When a (001) slab of Sc2GeO5 in C2/c (top layer a half-occupied layer of Sc, then O, O, 2 O, Sc, GeO, GeO, Sc, 2 O, O, O and 2 Sc) is calculated with DFT (r2SCAN), the outer atoms move out from slab middle (Sc) is -0.43 Å. When a (10-1) slab of Sr3IrO6 in P21/c (top layer O, then O) is calculated with DFT (r2SCAN), the outer atoms move out from slab middle (O) is -0.16 Å. When a (10-10) slab of LaAg3Al2 in P6/mmm (top layer a half-occupied layer of LaAg, then Al) is calculated with DFT (r2SCAN), the outer atoms move out from slab middle (La) is -0.40 Å and the outer atoms move out from slab middle (Ag) is -0.13 Å. When a (100) slab of MgCd3O4 in P-43m (top layer a half-occupied layer of Cd, then 2 O) is calculated with DFT (r2SCAN), the outer atoms move out from slab middle (Cd) is -0.70 Å. We ran DFT (r2SCAN) on a (10-11) slab of CaZn2As2 in P-3m1 (top layer Zn, then As) and found that its outer atoms move out from slab middle (Zn) is -0.54 Å. When a (01-12) slab of Hf2RhAl3 in R-3m (top layer a half-occupied layer of Al, then Hf) is calculated with DFT (r2SCAN), the outer atoms move out from slab middle (Al) is -0.05 Å. We ran DFT (r2SCAN) on a (110) slab of RhSn2 in I4/mcm (top layer a half-occupied layer of Sn, then Sn) and found that its outer atoms move out from slab middle (Sn) is -0.09 Å. We ran DFT (r2SCAN) on a (110) slab of CaGeN2 in I-42d (top layer N, then CaGe) and found that its outer atoms move out from slab middle (N) is 0.02 Å.